Computed values

Task: estimate the r²SCAN result for CsAgF6 in R-3 (no spin).
Answer: volume per atom 17 Å³ per atom

Task: estimate the r2SCAN+U fit to orders, mean field result for V2O3F in Amm2 (transition: Curie).
Answer: mean-field Curie temperature from energy mapping 321 K

Q: What does r²SCAN give for LiFe4P in I422?
A: The largest local moment is 2.71 μB, the magnetization is 1.73 T, the magnitude of the spin polarisation P at the Fermi energy is 59 % and the E(lowest non-FM order) − E(FM) is 104.6 meV per magnetic atom.

Task: estimate the r²SCAN result for Zr2Mn3Co3Ir2 in R3m.
Answer: net spin moment 1.5 μB/atom

Task: estimate the r2SCAN0 result for RbNaZrF6 in C2/m.
Answer: volume per atom 14 Å³ per atom

Q: What does GGA-PBE give for BaNiSn3 in I4mm?
A: The formation energy is -0.5 eV/atom.

Q: What does HSE06+D3 give for MgPtO2(OH)2 in Pm?
A: The formation energy is -1.3 eV/atom.

Task: estimate the GGA-PBEsol result for LiEu3N2 in R-3m.
Answer: f-electron excitation energy to the unoccupied bands in the Hubbard-I approximation 6.5 eV

Task: estimate the r²SCAN result for Ba4Fe3HfO12 in R3m.
Answer: net spin moment 0.0 μB/atom

Task: estimate the HSE result for LiCuO2 in R-3m.
Answer: formation energy -1.1 eV/atom

Task: estimate the r2SCAN+rVV10 result for NaPt2AlO6 in Cmcm.
Answer: ρ 6.93 g/cm^3, signed distance to the hull of all other phases (positive above) 35 meV per atom and cohesive energy (E_coh) 4.94 eV/atom

Task: estimate the r2SCAN+rVV10 result for Mn2Rh3Ge in I4/mmm.
Answer: net spin moment 1.5 μB/atom

Task: estimate the r2SCAN+U result for bismuth chromite (BiCrO3) in Pna21.
Answer: formation energy -1.9 eV/atom

Q: What does GGA-PBE give for potassium dithiomolybdate (K2MoO2S2) in C2/m?
A: The formation energy is -1.5 eV/atom.

Q: What does r2SCAN+rVV10 give for Rb2Pb2O5 in C2/m?
A: The ρ is 7.14 g/cm^3, the signed distance to the hull of all other phases (positive above) is 30 meV per atom and the cohesive energy (E_coh) is 3.75 eV/atom.

Task: estimate the PBEsol+U+V (U and V by linear response) result for BaCo(CO3)2 in R-3m.
Answer: highest PBEsol+U+V on-site magnetic moment 2.63 μB